DFT results

Nb2MoO3 (P4/mmm) / DFT-r2SCAN / density 7.45 g/cm³ / energy above competing phases 190 meV/atom / cohesive energy 6.47 eV/atom / states at Fermi level 0.33 per eV per atom
rhombohedral Li6TeO6 (lithium orthotellurate) (R-3, no. 148) / r2SCAN+rVV10 / density 3.58 g/cm³ / energy above competing phases -30 meV/atom / cohesive energy 4.25 eV/atom
ThMgGe (I4/mmm) / DFT-r2SCAN / density 7.60 g/cm³ / energy above competing phases -37 meV/atom / cohesive energy 4.49 eV/atom / states at Fermi level 0.32 per eV per atom
orthorhombic LuSI (Pmmn, no. 59) / r2SCAN+rVV10 / density 5.75 g/cm³ / energy above competing phases -18 meV/atom / cohesive energy 5.04 eV/atom [observed: LuSI (hexagonal): density = 5.7 g/cm³ (X-ray density)]
orthorhombic hafnium tantalum oxide (HfTa15O35) (Amm2, no. 38) / DFT-PBEsol / density 8.81 g/cm³ / states at Fermi level 0.13 per eV per atom
tetragonal Li2CN2 (dilithium cyanamide) (I4/mmm, no. 139) / r2SCAN+rVV10 / density 1.56 g/cm³ / energy above competing phases -354 meV/atom / cohesive energy 4.89 eV/atom [observed: density = 1.51 g/cm³ (tetragonal)]
hexagonal intermetallic ZrNi2Zn (P63/mmc, no. 194) / DFT-PBEsol / density 8.11 g/cm³ / states at Fermi level 0.62 per eV per atom
BiSeI (Pnma) / r2SCAN+rVV10 / density 6.51 g/cm³ / energy above competing phases 13 meV/atom / cohesive energy 2.71 eV/atom [observed: density = 7.16 g/cm³ (298 K, X-ray)]